First-principles data

Σ29 (423)[11-2] symmetric tilt grain boundary in diamond-cubic Si by HSE06 hybrid DFT (remark: not checked against measurements) -> work of separation 2.53 J/m²
alpha-GaN, Ga-site In, neutral defects, 1 × 10²⁰ cm⁻³, directionally averaged by r²SCAN + T-matrix and Boltzmann transport (remark: this method missed its lab check) -> lattice thermal conductivity at 300 K (free paths limited by boundaries to 20 nm) 18.1 W/(m K), lattice thermal conductivity at 300 K (free paths limited by boundaries to 100 nm) 43.0 W/(m K), lattice thermal conductivity at 300 K (free paths limited by boundaries to 1000 nm) 85.9 W/(m K)
ZrO2:(Lu,Ta) in the polar Pca2₁ phase, on 3.12% and 3.12% of cation sites respectively, cell relaxed to zero stress, single Zr30LuTaO64 SQS, all units switched together via the tetragonal structure by DFT-LDA (remark: the same calculation in r2SCAN+rVV10 missed its lab check; real films switch at far lower fields) -> intrinsic coercive field from the path's steepest slope (forward) 11.1 MV/cm, intrinsic coercive field from the path's steepest slope (backward) 11.3 MV/cm
Si-terminated ZrSi2(021) with one Zr atom 4.3 Å below the surface replaced by F, axes c < a < b, F relaxes off the site by rev-vdW-DF2 -> height of F above the clean surface's top atoms -3.08 Å, displacement of F from the lattice site 1.95 Å, distance from F to the nearest Si 1.71 Å, Bader charge of F -0.92 e, largest displacement of a host atom 0.65 Å
gas-phase reaction AsCl2(OMe) → AsCl2 + OMe by CCSD(T)//PBE0-D3(BJ) (remark: not checked against measurements) -> bond dissociation enthalpy at 298 K 312.3 kJ/mol
wurtzite AlN in P63mc, Si on N's site, charge +2, spin 3/2, about C3v symmetry, nucleus: N with 4 Al at 1.86 to 1.91 Å, 2.94 Å from the atom with the most spin, mean of 3 alike by r²SCAN on HSE06 geometries -> quadrupole coupling eQVzz/h of ¹⁴N -0.32 MHz, net spin on the atom (in its Voronoi cell) 0.111 electrons
H atom transfer from adsorbed CH3CHC to the Si-terminated Mo3Si(110) surface, leaving CH2CHC* by harmonic transition-state theory on r²SCAN+rVV10//rev-vdW-DF2 (remark: the same calculation in rev-vdW-DF2 missed its lab check on barriers) -> log10 of the forward rate constant in s⁻¹ (200 °C) 2.3, log10 of the forward rate constant in s⁻¹ (300 °C) 4.2, log10 of the forward rate constant in s⁻¹ (400 °C) 5.5, log10 of the backward rate constant in s⁻¹ (300 °C, per site at unit coverages) 6.1
HfO2(-111) (monoclinic, clean surface), C atom (in C9H17HfN2; bonded to H, 2 C and Hf; one of 5 alike) of the adsorbed product of the step HfCp(NMe2)3 → Hf(C5H5)(NMe2)2* + NMe2*, adsorption density 0.76 nm⁻² by HSE06 ΔSCF on r²SCAN+rVV10 geometries (remark: its lab check passed, but had no case like this; the product may have lower forms) -> core-level C 1s binding energy (from the vacuum level of the adsorbate-free surface, calibrated to one measured line) 290.05 eV
amorphous In-Ga oxide (In:Ga = 1:1), O atom (bonded to 1 In and 2 Ga; 3.63 Å from the defect) at interstitial H (charge -1; as H on metal; nearest metals In at 1.7 Å, In at 2.0 Å, Ga at 3.2 Å, Ga at 3.5 Å and In at 3.5 Å) by LAK on r²SCAN geometries (remark: such values missed their lab check; a learned potential made the glass; usually not the lowest form at this charge; includes a lasting rearrangement of the glass) -> quadrupole coupling C_Q of ¹⁷O 4.56 MHz
the gas-phase ion-pair formation e⁻ + FeF(CO)2 → FeF(CO)⁻ + CO⁺ + e⁻ by PBE0-D3(BJ)//ωB97X-D3(BJ) (remark: not checked against measurements; a ground state's spin is unsure) -> thermochemical threshold energy at 0 K 13.64 eV
wurtzite AlN with 25% Be and 25% Ti on the cation sublattice, fully relaxed Al24Be12Ti12N48 supercell, one special quasi-random structure by r²SCAN+rVV10 -> mean Born effective charge of N (perpendicular to c) -2.72 e, mean Born effective charge of N (along c) -2.96 e
a-Ga-Zn-O (cation ratio Ga:Zn = 1:2), Zn atom (neighbours O at 1.91, 1.95, 2.20 and 2.27 Å; nearest metal Zn at 3.15 Å; 2.1 Å from the defect) at an O vacancy (charge +1; the missing O was bonded to 4 Zn; nearest metals Zn at 1.7 Å, Zn at 2.1 Å, Zn at 2.1 Å, Zn at 2.6 Å and Zn at 3.2 Å) by LAK on r²SCAN geometries (remark: not checked against measurements; a learned potential made the glass; the isotropic part lacks core polarization; this form is never the stable one in HSE06) -> isotropic ⁶⁷Zn hyperfine coupling 113 MHz, principal ⁶⁷Zn hyperfine value (smallest in size) 108 MHz, principal ⁶⁷Zn hyperfine value (middle in size) 109 MHz, principal ⁶⁷Zn hyperfine value (largest in size) 123 MHz